| formula | symmetry | case | functional | remark | result |
|---|---|---|---|---|---|
| HfTi4Se8Te2 | P-3m1, #164 | Te_i^× defect, supercell of 45 atoms | rev-vdW-DF2 | - | density of states within about 0.4 eV of the Fermi energy 0.457 states/eV per atom |
| Cu2GeS3 | Imm2, #44 | Si_S defect (next to 2 Cu and 2 Ge), substitution level 1/15 | HSE06 | - | density of states within about 0.4 eV of the Fermi energy 0.122 states/eV per atom |
| MgPtAs | F-43m | neutral Mg-on-Pt antisite, 48-atom cell | r2SCAN | - | density of states within about 0.4 eV of the Fermi energy 0.395 states/eV per atom |
| Nb3Pd2 | I4/mmm | neutral B interstitial, 25-atom cell | r²SCAN+D3(BJ)-ATM | - | density of states within about 0.4 eV of the Fermi energy 0.672 states/eV per atom |
| LaNi4B | P-31m, #162 | - | r²SCAN+SOC | - | density of states within about 0.4 eV of the Fermi energy 0.552 states/eV per atom |
| η-carbide-type Ti4Ni2O | - | F_O defect, substitution level 1/4 | r2SCAN | - | density of states within about 0.4 eV of the Fermi energy 0.720 states/eV per atom; spin polarization near EF 24.86 %; total spin magnetic moment of the cell 12.95 μB; largest local spin magnetic moment μ_spin 0.538 μB |
| VSnS4 | P2/c, #13 | - | LDA | - | density of states within about 0.4 eV of the Fermi energy 0.473 states/eV per atom; spin polarization near EF 40.88 %; largest local spin magnetic moment μ_spin 0.875 μB |
| AlB5P5As | Pm, #6 | V_P^× defect (site 2 of 5), supercell of 24 atoms | PBEsol | doubtful: the cell, or its vacuum, may be too small for this result | density of states within about 0.4 eV of the Fermi energy 0.149 states/eV per atom |
| SrFe2In3 | Cmcm, #63 | Cu_Fe defect, substitution level 1/8 | HSE06 | not the ground state | density of states within about 0.4 eV of the Fermi energy 0.281 states/eV per atom; spin polarization near EF -20.67 %; total spin magnetic moment of the cell 20.5 μB; largest local spin magnetic moment μ_spin 3.323 μB |
| Ni3Sn-type Ti3In | - | As_In defect, doped with 16.7% arsenic | HSE06 | - | density of states within about 0.4 eV of the Fermi energy 0.610 states/eV per atom |
| La6Ag3Au | Amm2, #38 | - | BEEF-vdW | - | density of states within about 0.4 eV of the Fermi energy 1.311 states/eV per atom; mixing enthalpy with respect to I4/mmm La3Au2 and I4/mmm La3Ag2 -0.627 meV atom⁻¹ |
| tetragonal Fe2B | I4/mcm | neutral Fe-on-B antisite, 24-atom cell | PBEsol | - | density of states within about 0.4 eV of the Fermi energy 0.993 states/eV per atom; spin polarization near EF 1.73 %; total spin magnetic moment of the cell 24.24 μB; largest local spin magnetic moment μ_spin 1.658 μB |